Calculated properties

Task: estimate the DFT (PBEsol) result for Pm3Er in No. 194.
Answer: direction-averaged CLTE (PBEsol, full QHA, T = 300 K) 7.1 ppm/K and fraction of the positive expansion contribution compensated by NTE modes (mode Grüneisen parameter γ_i < 0) at 300 K, calculated with PBEsol 6 %

Q: What does DFT (PBEsol) give for GaAs?
A: The direction-averaged CLTE (PBEsol, full QHA, T = 300 K) is 6.5 ppm/K and the fraction of the positive expansion contribution compensated by NTE modes (mode Grüneisen parameter γ_i < 0) at 300 K, calculated with PBEsol is 14 %.
In experiments on it, the linear thermal expansion coefficient is 5.7 10⁻⁶/K (zincblende).

Task: estimate the DFT (PBEsol) result for Ti4N3 in No. 221.
Answer: direction-averaged CLTE (PBEsol, full QHA, T = 300 K) 7.0 ppm/K and fraction of the positive expansion contribution compensated by NTE modes (mode Grüneisen parameter γ_i < 0) at 300 K, calculated with PBEsol 0.00 %

Task: estimate the DFT (PBEsol) result for Ni6Al2B in No. 225.
Answer: direction-averaged CLTE (PBEsol, full QHA, T = 300 K) 10.4 ppm/K and fraction of the positive expansion contribution compensated by NTE modes (mode Grüneisen parameter γ_i < 0) at 300 K, calculated with PBEsol 0.00 %